{"compound": "amorphous Zr0.8Ti0.2O2 on GaN", "method": "r2SCAN with hybrid band edges", "remark": "a learned potential made the glass; this method failed a lab check: barrier for electrons", "CBO (barrier for electrons) [eV]": 1.092}
{"compound": "Hf0.9Sr0.1O1.9/4H-SiC gate stack", "method": "r2SCAN with hybrid band edges", "remark": "a learned potential made the glass; this method failed a lab check: barrier for electrons", "CBO (barrier for electrons) [eV]": 0.834}
{"compound": "Pm-3m NdCd(110) on Immm Sr2PdO3(001)", "method": "r2SCAN+rVV10 with HSE06 band edges", "remark": "this method failed a lab check: a barrier's change between two metals on one substrate; 4f levels left out", "n-type Schottky barrier [eV]": 0.39, "p-type Schottky barrier [eV]": 1.64}
{"compound": "ScNi2 on CdTe(001)", "method": "r2SCAN with HSE06 band edges", "remark": "this method failed its lab check", "n-type Schottky barrier [eV]": 0.37, "p-type Schottky barrier [eV]": 0.88}